HSE06-D3(BJ)//r2SCAN+rVV10 with a CCSD(T) cluster correction gives the etch step (*Si)GeF3 + HF(g) → *SiH + GeF4(g) (HF breaking the last Ge-Si back bond; once the site has reacted with 2 HF) on Si0.5Ge0.5(100)-(2×1), with one H on each dimer atom (at the Ge that starts bonded to F at 1.73, F at 1.75, F at 1.75 and Si at 2.39 Å, whose 2.39 Å bond breaks, 1.22 nm² cell) (remark: not checked against measurements; one random arrangement of the alloy) an energy change on adsorption of the intact reactant (negative if bound) of -0.34 eV.

r2SCAN+rVV10 gives the band of the twist of NH2 bonded to two Mo (one mode per cell) at the reacting site before the step NH2* → NH* + H* (earlier: NH2 is adsorbed alone) on bare molybdenum (110) substrate (1.1 nm² cell) (remark: not checked against measurements) an out-of-plane IR intensity per cell of 0.0 km/mol.

r2SCAN+rVV10 gives Br-covered Si(111) at 7.8 Br atoms/nm², starting from the clean (2×2) reconstruction with adatoms and rest atoms (1.53 nm² cell) (remark: a rebuilt layer, which a real surface needn't reach; from a provisional projection) a mean ICOHP per Br–Si bond, added Br with 1 Si neighbours of -6.41 eV and a mean ICOBI per Br–Si bond, added Br with 1 Si neighbours of 0.93.

RPBE//r2SCAN+rVV10 predicts that the reaction Cu* + THF(g) → Cu(THF)* at a top Cu atom (originally bonded to 3 Cl) on (110)-oriented CuCl surface (1.60 nm² cell) (remark: not checked against measurements; the whole slab distorted, so it may not be the real surface) has a reaction energy ΔE for taking up the ligand of 0.31 eV.

HSE06 hybrid DFT gives interstitial O near the SiO2/Si0.5Ge0.5(001) interface, with the Si0.5Ge0.5 strained to Si (0.3 Å into the amorphous SiO2 from interface 1, bonded to 2 Si at charge 0, bonded to 2 Si at charge -2) (remark: one site in one model; a metastable level; its rebonding leaves an atom further out short of a bond; this method missed its lab check) a mass-weighted atomic displacement on charge capture or emission, ΔQ (-1/-2) of 3.1 amu^½ Å.

HSE06 + one-dimensional multiphonon theory gives Mn on Ga's site next to Sn on Ga's site in wurtzite GaN (P63mc) (net spin 3 μB at charge +2 and 4 μB at charge +1) (remark: the pair isn't bound at some charges; such values missed their lab check badly, and real capture can be far faster) a direct MPE hole capture cross section at 300 K (initial charge +1) of 1.1e-16 cm², a direct MPE hole capture cross section at 150 K (initial charge +1) of 2.7e-17 cm², a direct MPE hole capture cross section at 450 K (initial charge +1) of 2e-16 cm², a direct multiphonon rate coefficient for hole capture at T = 300 K into the defect with initial charge q = +1 of 1.1e-09 cm³/s and a local Arrhenius activation energy of the cross-section for capturing a hole at charge +1, near 300 K of 0.04 eV.

RPBE + defect scattering theory gives one added atom of nickel in CoSi2 (Fm-3m) (having taken the site of one Co, which it pushed off) (remark: not checked against measurements; less reliable, as a host atom has left its site) a residual resistivity per atomic percent in the dilute limit of 7.36 μΩ cm per at.%.

HSE06 on r2SCAN geometries predicts that an O atom (bonded to 3 In; 3.67 Å from the defect) at interstitial H (charge -1; as H on metal; nearest metals Zn at 1.6 Å, In at 2.4 Å, Ga at 2.9 Å, In at 3.0 Å and In at 3.0 Å) in a-In–Ga–Zn–O with cation ratio In:Ga:Zn = 4:1:1 (remark: such values missed their lab check; a learned potential made the glass; usually not the lowest form at this charge) has an electric quadrupole coupling constant C_Q of the O-17 nucleus of 5.16 MHz.

HSE06 hybrid DFT gives the Bi_Ge–S_Ge center in Ge-I (at the measured lattice, charge 0, spin 1/2, about Cs symmetry, nucleus: Ge with 3 Ge at 2.44 to 2.47 Å and 1 S at 2.67 Å, with the most spin) (remark: this charge is never the stable one; sensitive to the k-mesh; the isotropic part lacks core polarization) a smallest-magnitude principal value of the ⁷³Ge hyperfine tensor of -210 MHz, a ⁷³Ge hyperfine principal value A_2 (ordered by magnitude) of -212 MHz and a principal component of A(⁷³Ge) with the largest absolute value of -257 MHz.

HSE06 ΔSCF on r2SCAN+rVV10 geometries predicts that a surface Ga atom (bonded to 3 O, and to Cl of the adsorbate; level with the adsorbate-free surface's top heavy atom) beside reacted BCl3 (split into BCl2 (on Ga and O) and Cl (on Ga)) on bare β-Ga2O3(010) (coverage 0.73 per nm²) (remark: its lab check passed, but had no case like this; the surface is metastable, as it has a lower form; its calibration, in a metal, may not carry over; other products may be lower) has a Ga 2p3/2 core ionization energy (relative to the vacuum level of the surface with no adsorbate, calibrated using one experimental peak) of 1124.30 eV.

harmonic transition-state theory on RPBE//rev-vdW-DF2 gives the formation of 2 NH2* from N2H4* on Rh(111) at a precoverage of 3.0 PF3 nm⁻² (1.01 nm² cell) (remark: any barrier to entering the layer is left out) a log10 of the reactive uptake coefficient at 300 °C, excluding site blocking by the layer of -1.5.

r2SCAN+rVV10 gives the reaction SnI3* + F* + SiI4(g) → SnI4* + SiFI3(g) at a top Sn atom (originally bonded to 6 F) on (001)-oriented SnF4 surface (1.65 nm² cell) (remark: not checked against measurements; a state may be metastable) a reaction energy ΔE for taking up the ligand of -0.64 eV.

r2SCAN ΔSCF on r2SCAN+rVV10 geometries gives an O atom (in C8H24N4O3Ta; bonded to C, O and Ta) of the adsorbed product of the step O-Ta(NMe2)4* + O3 → O-Ta(NMe2)3(NMeCH2-OOOH)* (earlier: Ta(NMe2)5 binds at O-H and loses NMe2 as HNMe2) on hydroxylated α-cristobalite SiO2(101) (single silanols, 4.9 OH/nm²) (coverage 0.61 per nm²) (remark: its lab check passed, but had no case like this; the product may have lower forms) an initial-state contribution to the O 1s core-level shift relative to the substrate peak of 1.92 eV.

r2SCAN meta-GGA gives the As_2O≡Ga• defect near the interface of Al2O3 on cation-ended In0.5Ga0.5As(001) (0.5 Å into the In0.5Ga0.5As from interface 2, the lower cation-terminated (001) face of In0.5Ga0.5As against Al2O3, total charge 0, reaction: among the atoms of Ga-H + H′2, a step that breaks In-H and H-H and forms Ga-H, In-O and H-H) (remark: one path at one site in one model; not checked against measurements) an E_final − [E(isolated neutral passivated site) + E(H2, gas)] of 0.18 eV.

PBEsol at r2SCAN's lattice predicts that the C_B–H_i center in cubic BN (charge -2, C1 but nearly Cs symmetry, local vibrational mode: the highest of 3, mainly a stretch of C-H) has a harmonic wavenumber of 3332 1/cm.

LAK on r2SCAN+rVV10 geometries gives 2H-MoS2 (P63/mmc) with Ru on 4.17% of the Mo sites (7.7×10²⁰ cm⁻³) (bulk layered crystal, periodic array of neutral dopants, at the undoped r2SCAN+rVV10 lattice, site symmetry mm2, no spin-orbit coupling) (remark: not checked against measurements; another form is close in energy, and other methods may prefer it) an energy of the K conduction valley above the CBM, undoped host of 0.040 eV and a shift on doping of the K conduction valley relative to the conduction band minimum of -0.022 eV.

DFT (PBEsol) predicts that interstitial manganese (Mn_i) diffusion in theta-Al2O3 (path: the lowest for long-range travel along one line, charge +2) (remark: not checked against measurements) has a migration energy ΔE_m of 0.90 eV and a ΔV_m (> 0 if the migration barrier rises under compression) of 1.4 Å³.

r2SCAN+rVV10 predicts that an N atom (bonded to 2 C and Hf, and to Si of the surface; one of 2 alike) of intact adsorbed Hf(NMe2)4 on bare (10-10) β-Si3N4 (coverage 0.76 per nm²) (remark: at best metastable, as a reacted form is lower; a bond of the surface opens) has a minimum N–C bond length of 1.48 Å, a longest N–C bond length of 1.50 Å, a r(N-Hf) of 2.25 Å, a N(adsorbate)-Si(surface) bond distance of 1.85 Å and a height relative to the topmost heavy atom of the surface before adsorption of 2.2 Å.

r2SCAN meta-GGA gives N substituting for C at the C core of an intrinsic (vacancy-type) Frank partial in SiC (P6_3mc) (4H polytype, Burgers vector 1/4[0001], line along ⟨11-20⟩, fault plane (0001), lowest core structure found, one defect per 12.3 Å of line) (remark: this method missed its lab check in Si) a binding energy to the dislocation (positive = attractive) at a Fermi level 0.57 eV above the VBM of 0.82 eV and a binding energy to the dislocation (positive = attractive) at a Fermi level 1.74 eV above the VBM of 0.82 eV.

r2SCAN+rVV10 predicts that one Se atom on freestanding graphene with a 21.8° 5-7 tilt boundary (at the transition state for passing through) (remark: bonds of the sheet break open; within the noise) has a 3rd largest harmonic wavenumber of the guest, substrate held fixed, imaginary frequencies negative of -84 1/cm.

PBEsol on r2SCAN+rVV10 geometries predicts that an isolated slab with 6 metal-atom layers built from bulk P21/c Hf0.5Zr0.5O2 in the (-111) orientation (Hf and Zr in alternate planes, bare, doped with 1 Zn for Hf and 1 O vacancy per 44 Å² cell, dopants in the middle layers) (remark: not checked against measurements) has an energy of solution with wurtzite ZnO as reactant and monoclinic HfO2 as product of 2.101 eV per Zn and a vacuum-level step change abs(ΔE_vac(doped) − ΔE_vac(undoped)) of 0.46 eV.

r2SCAN on HSE06 geometries predicts that Sc on Hf's site in HfZrO4 (Pc) (polar orthorhombic phase, Hf and Zr in alternate (001) planes, charge +1, spin 1, about C1 symmetry, nucleus: Zr with 7 O at 2.10 to 2.24 Å, 2.16 Å from the atom with the most spin) (remark: a lower, rearranged state exists; the isotropic part is numerically unsure by about 3 MHz; the isotropic part lacks core polarization; in a test radical the isotropic part was over 25% off the all-electron value) has a ⁹¹Zr isotropic hyperfine coupling constant of 5.69 MHz.

r2SCAN meta-GGA gives a Zn atom (bonded to 5 O; 3.95 Å from the defect) at interstitial H (charge -1; as a hydroxyl; nearest metals Zn at 2.5 Å, Zn at 2.7 Å, In at 2.8 Å, In at 2.8 Å and In at 3.0 Å) in non-crystalline In-Zn oxide of metal composition In:Zn = 1:1 (remark: not checked against measurements; a learned potential made the glass; it may ionize in a larger cell; metals trap two of the electrons, and in HSE06 such forms are almost never as stable as charge +1; without the cell's charged background, about 0.2 eV higher per unit of positive charge; with the core hole its sign may differ) an initial-state zinc 1s core-electron binding energy minus its mean value in the film without defects of -0.03 eV and an initial-state zinc 1s core-electron binding energy minus that of the same atom without the defect of 0.12 eV.

r2SCAN meta-GGA predicts that a freestanding 1.52-nm-diameter nanowire oriented along the [100] direction of OsSi (Pm-3m) (42 atoms per repeat, as Os21Si21) has an average change in bond distances from the unrelaxed bulk cut to the optimized geometry of -0.8 % and a max. NW cross-sectional width (nucleus to nucleus) of 14.6 Å.

B3LYP-D4/C-PCM gives the second transition state in the aqueous cleavage of the Si-O bond of Si(OH)2-O in the ring Si(OH)2O(SiH2O)3 (a cluster model of SiO2) by H3PO4 with H3O⁺ (3 further explicit waters, etchant at 1 mol/L, its parts already together, associative path; at this point: H transfer) a distance between the central Si and the leaving O of 1.645 Å and an imag. freq. (abs. value) of 523 1/cm.

HSE06 on r2SCAN geometries predicts that an O atom (bonded to 1 In, 1 Ga and 1 Zn; 3.69 Å from the defect) at interstitial H (charge +1; as a hydroxyl; nearest metals Ga at 2.4 Å, In at 2.8 Å, Ga at 2.8 Å, Ga at 3.0 Å and In at 3.1 Å) in a-In–Ga–Zn–O with cation ratio In:Ga:Zn = 1:4:1 (remark: such values missed their lab check; a learned potential made the glass) has an electric quadrupole coupling constant C_Q of the O-17 nucleus of 6.11 MHz.

r2SCAN on r2SCAN+rVV10 geometries predicts that the reaction Nb-O + H2S → Nb-SH + H-O of one molecule with one Nb-O bond in a-Nb2O5 (at the bond with the lowest transition state found) (remark: barely checked against measurements; a learned potential made the glass; probably about 0.2 eV too low, to judge by coupled cluster on molecules; the search is unsure in glasses with a metal; the molecule may have easier ways to react; the attacked bond doesn't fully break; a higher saddle may lie on the way) has an E_TS − E(lowest state of the molecule beside the bond) of 0.23 eV.

optB88-vdW//rev-vdW-DF2 predicts that Al(N(CH3)2)2(CH3) on an Al-terminated Al3Ti(110) slab (remark: the same calculation in rev-vdW-DF2 missed its lab check on binding energies) has a Gibbs free energy change on adsorption (harmonic) at 400 °C and 10 Pa of -0.37 eV.

r2SCAN meta-GGA gives diffusion of the pair of substitutional Cu and a vacancy on Al sites along the coincidence interface of Al3Sc(111) with Ti-terminated TiN(111) (matched at 1:4 surface cells, rotated by 0°, TiN strained by -3.4% and -3.4%) (remark: this method missed its lab check; an idealized interface) a defect segregation energy, E_seg, from the Al3Sc bulk to the boundary (negative for attraction) of 0.44 eV.

DFT (PBEsol) predicts that P diffusion along the (11-24)[1-100] symmetric tilt grain boundary in hcp Ru (remark: the same calculation in r2SCAN missed its lab check) has an energy barrier for migration along [1-100] of the pair formed by P on a Ru site and a Ru vacancy of 1.99 eV, an energy barrier for migration along [22-4-3] of the pair formed by P on a Ru site and a Ru vacancy of 1.52 eV, a migration activation energy E_m of interstitial(cy) P parallel to [1-100] of 2.62 eV and a migration activation energy E_m of interstitial(cy) P parallel to [22-4-3] of 2.33 eV.

HSE06-D3//r2SCAN+rVV10 predicts that Cl2 adsorbed on bare bixbyite In2O3(111) (coverage 0.56 per nm², reacted: split into Cl (on O) and Cl (on In), 1 Cl-Cl bond opened) (remark: not checked against measurements; other products may be lower) has a reactive adsorption energy E_ads vs. gas-phase adsorbate (more negative = stronger binding) of -2.04 eV.

PBEsol ΔSCF on r2SCAN geometries gives the F_Te defect in zinc-blende CdTe (F-43m) (charge -1, atom: Cd with 1 Cd at 2.78 Å, 3 Te at 2.98 to 3.19 Å and 1 F at 3.16 Å, 2.1 Å from the defect) (remark: such values missed their lab check, which had only other elements) a Cd 3d core-level shift relative to the perfect crystal of -0.59 eV.